RbGaH4 (space group F-43m) / HSE06 / calculated lowest direct bandgap 6.09 eV
r-TiAl2 / r2SCAN / ρ(300 K) for 8 nm × 8 nm wire from r2SCAN 32.4 μΩ·cm / charge-carrier thermal conductivity κe (300 K) 44 W/m-K
rhombohedral TlLu(SO4)2 (space group #148) / r2SCAN+rVV10 / D_calc 5.53 g/cc / energy relative to competing phases 10 meV atom⁻¹ / cohesive energy 5.07 eV atom⁻¹
tetragonal LuAg2 (space group #139) / r2SCAN / cell volume per atom 20 Å³/atom
Ca6La6O3(BO3)8 (space group P-62m) / HSE06 / calculated band gap 6.1 eV
ilmenite NaSbO3 (space group R-3) / r2SCAN / D_calc 4.94 g/cc / energy relative to competing phases -86 meV atom⁻¹ / cohesive energy 4.22 eV atom⁻¹; vs experiment: density = 4.82 g/cm³ (brizziite, specific gravity)
trigonal K3ICl4 (space group #164) / r2SCAN / E_form -1.7 eV atom⁻¹
orthorhombic PtUO4 (space group #71), temperature: 600, doping: 20 / r2SCAN's bands with HSE06's correction to the gap (with spin-orbit coupling) / calculated Eg with SOC (negative values indicate band overlap) 1.61 eV
Th3Ti2N6 (space group I4/mmm) / PBEsol / line resistivity at 8 nm linewidth and 300 K (square cross-section) 68.0 μΩ·cm
KCaMg3Bi3 (space group P-6) / r2SCAN+rVV10 / D_calc 4.47 g/cc / energy relative to competing phases 290 meV atom⁻¹ / cohesive energy 2.41 eV atom⁻¹
cubic MgPdPb (space group #216) / r2SCAN, for the best-conducting or the mean polarisation / lowest plasmon resonance energy (max-conductivity or avg. polarization) 2.50 eV
CsCl-type LiAg / r2SCAN / magnetic moment per atom 0.0 Bohr magnetons per atom